Simulation summary

* hexagonal Ni-Pb compound Ni<sub>7</sub>Pb (P-6m2): r²SCAN theoretical band gap 0.00 eV
* α-molybdenum ditelluride, +1.5% biaxial strain in the (11-20) plane: HISS (remark: doubtful) electron effective mass 0.50 m_e
* orthorhombic BaP<sub>2</sub>O<sub>4</sub>H<sub>4</sub> (Ccce), +0.5% uniaxial strain along [001]: rev-vdW-DF2 hole mass (harmonic mean over directions) 1.502 m_e, energy relative to the unstrained cell 0.010 meV/atom, uniaxial stress, positive in tension 0.223 GPa
* K3Ag3SbAs (R3m): HISS theoretical smallest direct gap 2.011 eV, median energy of the optical transitions 3.821 eV